HSE06 (relaxed in HSE06) gives chlorine substituting for oxygen in amorphous InGaZnO4 (fourfold-coordinated O site, originally 1.90 Å from Ga, 2.13 Å from Zn, 2.18 and 2.25 Å from two In) (remark: a learned potential made the glass; not checked against measurements; one site in one model; the ion has left its site, so it's more like an interstitial near a neutral vacancy; includes a lasting rearrangement of the glass) a transition level below conduction band (+1/-1) of -0.55 eV.
HSE06 (relaxed in HSE06) predicts that O interstitial in amorphous In-Zn-O (In:Zn = 1:2) (at the position where it settles into a peroxide moiety at charge 0, one O threefold coordinated by Zn at 2.04, 2.05 and 2.11 Å, the other twofold at 2.01 and 2.02 Å) (remark: a learned potential made the glass; not checked against measurements, and a related check on crystals missed; one site in one model) has a transition level below conduction band (0/-1) of -0.10 eV, a transition level below conduction band (-1/-2) of 0.60 eV, a transition level above valence band (0/-2) of 1.82 eV, a transition level above valence band (0/-1) of 2.17 eV and a transition level above valence band (-1/-2) of 1.47 eV.
r2SCAN+rVV10 + spin-orbit coupling gives In_B in free-standing monolayer h-BN (remark: the conduction band edge is a weakly bound state; such values missed their lab check) a transition level below conduction band (0/-1) of 2.75 eV.
HSE06 hybrid DFT gives the N-for-O substitution in amorphous Ga-Zn oxide with 1 Ga to every 5 Zn (at an O site with original bond lengths of 1.82 and 1.84 Å (Ga–O) and 1.98 Å (Zn–O)) (remark: a learned potential made the glass; not checked against measurements, and a related check on crystals missed; the RPA puts such levels lower in energy; one site in one model) a transition level below conduction band (+1/-1) of 1.81 eV.
HSE06 hybrid DFT gives N occupying the oxygen site in amorphous 1:3:2 In-Ga-Zn oxide (at an O site with original bond lengths of 1.84 and 1.85 Å (Ga–O) and 1.99 Å (Zn–O)) (remark: a learned potential made the glass; not checked against measurements, and a related check on crystals missed; the RPA puts such levels lower in energy; one site in one model) a transition level below conduction band (+1/-1) of 1.06 eV.
HISS gives Cl occupying the oxygen site in amorphous 1:2:1 In-Ga-Zn oxide (oxygen site, nearest neighbors in the defect-free cell: Zn 1.99 Å, In 2.16 Å, Ga 2.18 Å, In 2.23 Å) (remark: a learned potential made the glass; not checked against measurements; one site in one model; includes a lasting rearrangement of the glass) a transition level below conduction band (+1/-1) of 0.21 eV.
DD-PBE0 predicts that O interstitial in amorphous Ga2O3 (per-site values, averaged) (remark: a learned potential made the glass; not checked against measurements, and a related check on crystals missed) has a transition level below conduction band (0/-2) of 2.19 eV and a transition level above valence band (0/-2) of 2.67 eV.
HSE06 (relaxed in HSE06) gives an interstitial O2 molecule in amorphous In-Ga oxide (In:Ga = 1:1) (at a site beside a void where it rests at charge 0 as a triplet O2 molecule, with O bonded to In at 2.43 Å, and O bonded to In at 2.42 Å) (remark: a learned potential made the glass; not checked against measurements, and a related check on crystals missed; one site in one model) a transition level below conduction band (0/-2) of 0.56 eV, a transition level below conduction band (0/-1) of 0.93 eV and a transition level below conduction band (-1/-2) of 0.19 eV.
r2SCAN meta-GGA gives the Cl-for-O substitution in amorphous In-Ga oxide with 1 In to every 2 Ga (at an O site with original bond lengths of 1.94 and 1.97 Å (Ga–O) and 2.19 Å (In–O)) (remark: a learned potential made the glass; not checked against measurements; one site in one model; includes a lasting rearrangement of the glass) a transition level below conduction band (+1/-1) of -1.03 eV.
r2SCAN meta-GGA predicts that N on O's site in amorphous In-Zn oxide (In:Zn = 5:1) (at an O site originally bonded to Zn at 1.87 Å, Zn at 1.91 Å, In at 2.03 Å) (remark: a learned potential made the glass; not checked against measurements, and a related check on crystals missed; the RPA puts such levels lower in energy; one site in one model; in a larger cell the conduction band may take its electrons) has a transition level below conduction band (+1/-1) of -0.08 eV.
HISS gives interstitial O in a non-crystalline In-Ga-Zn mixed oxide (In:Ga:Zn = 3:1:1 by moles of metal) (settles as a peroxide anion when the defect charge is 0, O coordination 1.97 Å (Zn) and 2.04 Å (Ga), partner O coordination 2.09 and 2.19 Å (both In)) (remark: a learned potential made the glass; not checked against measurements, and a related check on crystals missed; one site in one model) a transition level below conduction band (0/-2) of 0.73 eV and a transition level above valence band (0/-2) of 2.34 eV.
HISS predicts that F occupying the oxygen site in amorphous 1:4:1 In-Ga-Zn oxide (on a fourfold-coordinated O site with Ga (1.85, 1.90, 2.13 Å) and Zn (2.20 Å) neighbors in the pristine host) (remark: a learned potential made the glass; not checked against measurements; one site in one model) has a transition level below conduction band (+1/-1) of -0.35 eV.